Calculated properties

α-cristobalite SiO2(101) with 4.9 single silanols per nm², C atom (in a molecule with no bond to the surface; bonded to 2 H and 2 C; C-C 1.53 Å) of intact adsorbed BuPO3H2, coverage 0.61 per nm² by HSE06 ΔSCF on r²SCAN+rVV10 geometries (remark: not checked against measurements) => core-level C 1s binding-energy shift (relative to C bonded to 2 H and 2 C in gaseous BuPO3H2, 1.52 and 1.53 Å from its heavy neighbours) -0.10 eV
clean (0001)-oriented α-Al2O3 surface, C atom (in C5HF6O2; bonded to H and 2 C) of reacted hexafluoroacetylacetone (enol) (split into C5HF6O2 (on Al) and H (on O)), θ = 0.73 nm⁻² by HSE06 ΔSCF on r²SCAN+rVV10 geometries (remark: not checked against measurements; other products may be lower; less sure, as electrons probably drifted into a level that the hole pulls down) => C 1s binding energy shift vs. C bound to H and 2 C in gaseous hexafluoroacetylacetone -0.91 eV
Ru(0001) surface with a 1/4 ML p(2×2) oxygen adlayer in hcp hollow sites, C atom (in C6H18N3Si; bonded to 3 H and N; one of 6 alike) of reacted SiH(NMe2)3 (split into C6H18N3Si (on O) and H (on Ru)), θ = 0.99 nm⁻² by PBEsol ΔSCF on r²SCAN+rVV10 geometries (remark: not checked against measurements; other products may be lower; the hole is probably overscreened in this small cell) => ΔEB(C 1s) relative to gas-phase 3DMAS (C bound to 3 H and N), with Φ of the adsorbate-free surface added to the adsorbate's EB 0.30 eV
hydroxylated monoclinic HfO2(-111), with 2.3 terminal OH and 2.3 bridging OH per nm², C atom (bonded to 3 H and Al) of intact adsorbed AlMe3, coverage 0.76 per nm² by HSE06 ΔSCF on r²SCAN+rVV10 geometries (remark: not checked against measurements) => C 1s binding energy shift relative to C bonded to 3 H and Al in gas-phase trimethylaluminum -1.73 eV
bare Mo(110), C atom (bonded to H and 2 C, and to 2 Mo of the surface) of intact adsorbed hexafluoroacetylacetone (enol), coverage 0.89 per nm² by RPBE ΔSCF on r²SCAN+rVV10 geometries (remark: not checked against measurements) => core-level C 1s binding-energy shift (relative to C bonded to H and 2 C in gaseous Hhfac, after adding the adsorbate-free surface's work function) -2.62 eV